When Sc_Al in Al4Sb3As (space group P-43m, cubic) (ordered alloy, under the most favorable growth conditions for the defect, Δμ_Sc = -2.02 eV and Δμ_Al = 0 eV relative to the elemental phases) is calculated with r²SCAN+rVV10 with HSE06 band edges (remark: not checked against measurements), the formation energy at the VBM for charge state +1 is 2.26 eV, the formation energy at the VBM for charge state 0 is 1.59 eV, the formation energy at the VBM for charge state -1 is 3.44 eV and the formation energy (EF = Eg/2) is 1.59 eV. We ran binary-encounter-Bethe (BEB) theory on G0W0 levels//ωB97X-D3(BJ) on gaseous IrCp(CO)(PF3) (name: carbonyl(cyclopentadienyl)(trifluorophosphine)iridium) (remark: not checked against measurements) and found that its Maxwellian electron-impact ionization rate coefficient at Te = 2 eV is 1.1e-15 m³/s, its Maxwellian electron-impact ionization rate coefficient at Te = 3 eV is 6.9e-15 m³/s, its Maxwellian electron-impact ionization rate coefficient at Te = 5 eV is 3.8e-14 m³/s and its Maxwellian electron-impact ionization rate coefficient at Te = 10 eV is 1.8e-13 m³/s. We ran r²SCAN+rVV10 on the band of the Si-H stretch of SiH bonded to three Si (3 modes per cell) at the reacting site after the step PH3(g) → PH2* + H* (at two bonded surface atoms (bare Si and bare Si)) on H-terminated Si(110) (apart from the reaction site) (slab model with a cell area of 1.3 nm²) (remark: not checked against measurements; the product may have lower forms) and found that its out-of-plane IR intensity per cell is 24 km/mol. We ran ωB97X-D3(BJ) on the transition state of the gas-phase ligand exchange Ta((CH3)3CN)(N(CH3)2)3 + Al(CH3)3 → Ta((CH3)3CN)(N(CH3)2)2(CH3) + Al(N(CH3)2)(CH3)2 (singlet path) and found that its breaking tantalum–nitrogen bond distance is 2.06 Å, its Mayer bond order for the Ta-N bond being cleaved is 0.93, its breaking aluminum–carbon bond distance is 2.38 Å, its Mayer bond order for the Al-C bond being cleaved is 0.41, its r_Ta–C (forming bond) is 2.33 Å and its Mayer bond order between the bond-forming Ta and C atoms is 0.66. We ran ωB97M-V/SMD//B3LYP-D4 on water attack facilitated by NH3(aq) on the SiN_x model cluster Si(NH2)F2-NHSiH3 with rupture of the Si–N bond (microsolvated by 3 extra waters, 1 mol/L etchant, associative route) (remark: this method missed its lab check; ωB97M-V's Si-N barriers are far below those from measured etch rates) and found that its activation free energy at 25 °C (largest rise from the reactants or any earlier minimum) is 41.3 kJ mol⁻¹, its log10 of the reaction rate per bond in 1/s from the Eyring equation at 25 °C with 1 M etchant is 5.6 and its log_10 of the second-order transition-state theory rate constant per bond in M⁻¹ s⁻¹ (25 °C, dilute limit) is 5.6. We ran r²SCAN on HSE06 geometries on Y_Ge–Y_Ge in α-quartz germania (space group P3121, trigonal) (charge -1, spin 1/2, about C1 symmetry, nucleus: Y with 6 O at 2.10 to 2.91 Å, part of the defect, 6.58 Å from the atom with the most spin) (remark: this charge is never the stable one) and found that its Voronoi spin population of the atom is 0.000 electrons. When Ti randomly substituted for Si in titanium monosilicide (TiSi) (space group Pnma, orthorhombic) (12.0 per 100 lattice sites, i.e. 24% of the Si sublattice, ferromagnetic initialization) is calculated with PBEsol (remark: the lattice partly rebuilt itself on relaxing; a cell changed shape, which a film might not allow; relaxed without spin), the smallest nearest-neighbour separation between silicon atoms is 2.35 Å, the shortest Si–Ti distance is 2.42 Å and the smallest nearest-neighbour separation between titanium atoms is 2.42 Å. We ran PBEsol on a single Nb adatom at a close-packed step of Ag(100) (remark: the same calculation in r2SCAN+rVV10 missed its lab check on metal adatoms; the adatom is metastable, as it's lower once it enters or rearranges the surface) and found that its adatom binding energy at the foot of the step, relative to the free atom (negative if bound) is -4.101 eV. We ran r²SCAN+rVV10 on F2 on rutile TiO2(110) with a fluorinated surface of 5.2 terminal and 5.2 bridging F per nm² (non-dissociative adsorption, θ = 0.87 nm⁻²) (remark: not checked against measurements; depends on the slab's thickness; the surface is metastable, as it has a lower form; at best metastable, as a reacted form is lower in r2SCAN+rVV10) and found that its E_ads (negative for stable adsorption) is -0.16 eV. When HNMe2 adsorbed on fluorinated monoclinic ZrO2(001), with 7.5 bridging F per nm² (coverage 0.93 per nm², intact) is calculated with ωB97M-V//r²SCAN+rVV10 (remark: not checked against measurements), the E_ads (negative for stable adsorption) is -1.73 eV. We ran r²SCAN on HSE06 geometries on Rh_Hf in HZO (HfZrO4) (space group Pc, monoclinic) (polar orthorhombic phase, Hf and Zr in alternate (001) planes, charge 0, spin 1/2, about C1 symmetry, nucleus: O with 1 Rh at 1.94 Å and 2 Zr at 2.06 to 2.21 Å, 1.94 Å from the atom with the most spin) and found that its ¹⁷O quadrupolar coupling constant CQ is -6.47 MHz and its Voronoi spin population of the atom is 0.072 electrons. We ran RPBE on Cl diffusion along the coincidence interface of Cu(111) with N-terminated wurtzite AlN(000-1) (surface cell ratio 13:9, misorientation 13.9°, ε1 = -2.2% and ε2 = -2.2% in AlN) (remark: the same calculation in r2SCAN missed its lab check; an idealized interface; the cell's two interfaces act on each other across the thin layer) and found that its E(substitutional Cl) − E(most stable Cl state there) is 0.13 eV, its energy difference between the substitutional Cl–vacancy pair on Cu sites and the most stable state of Cl there is 0.11 eV and its energy of the Cl interstitial/interstitialcy relative to the lowest-energy Cl configuration there is 0.00 eV.